Calculated properties

crystal	case	functional	remark	core-level V 2p3/2 binding energy (from the vacuum level of the adsorbate-free surface, calibrated to one measured line) [eV]
α-cristobalite SiO2(101) with 4.9 Q³ silanols/nm²	V atom (in Cl3V; bonded to 3 Cl, and to 2 O of the surface) of the adsorbed product of the step O-H* + VCl4 → O-VCl3* + HCl, adsorption density 0.61 nm⁻²	PBEsol ΔSCF on r2SCAN+rVV10 geometries	its lab check passed, but had no case like this; its calibration, in a metal, may not carry over; the product may have lower forms; less sure, as electrons probably drifted into a level that the hole pulls down; about the mean of a spin-split line; less sure for a transition metal in a compound	522.09